DFT results

Within RPBE//rev-vdW-DF2, Al/Ru-terminated RuAl(110) with adsorbed HCN (remark: the same calculation in rev-vdW-DF2 missed its lab check on binding energies) is found to have a harmonic free energy of adsorption at 10 Pa and 200 °C of -0.21 eV, a harmonic free energy of adsorption at 10 Pa and 300 °C of 0.05 eV and a harmonic free energy of adsorption at 10 Pa and 400 °C of 0.30 eV.
a-In-Ge-O (In:Ge = 5:1) containing an H_i defect (17 sampled electron trap sites, E_F at the CBM) was studied in HSE06 (relaxed in HSE06) (remark: a learned potential made the glass; not checked against measurements), where its fraction of sites with stable charge state +1 equals 100 %.
Within HSE06 band edges on the r2SCAN+rVV10 line-up, a shorted capacitor of polar (Pca21) Hf0.5Zr0.5O2 (001) between Ti-ended TiN(111) electrodes (8 cation planes thick, ordered alloy, rock-salt TiN strained to fit the film, single domain, polarization counted from cubic fluorite, with Ge in place of all the outermost cations at its top interface, polarized away from the top interface) (remark: this method missed its lab check; an interface reacted; the film became distorted at an interface) is found to have a conduction-band offset from the electrode Fermi level (P away from the interface) of 2.78 eV, an electron Schottky barrier height with polarization pointing toward the interface of 0.91 eV, a p-type Schottky barrier with polarisation pointing away from the interface of 3.02 eV and a hole Schottky barrier height with polarization pointing toward the interface of 4.89 eV.
An O atom (bonded to 1 Ga and 2 Zn; 3.33 Å from the defect) at an O vacancy holding one H (charge +1; as H on metal; the missing O was bonded to 1 Ga and 3 Zn; nearest metals Zn at 1.9 Å, Zn at 1.9 Å, Ga at 2.0 Å, Zn at 2.4 Å and Zn at 3.7 Å) in amorphous Ga-Zn oxide (Ga:Zn = 1:1) was studied in r2SCAN (remark: not checked against measurements; a learned potential made the glass; without the cell's charged background, about 0.2 eV higher per unit of positive charge; with the core hole its sign may differ), where its initial-state O 1s core-level binding energy shift relative to the O average in the defect-free film equals 0.01 eV and its initial-state O 1s core-level binding energy shift relative to the same atom in the defect-free structure equals 0.07 eV.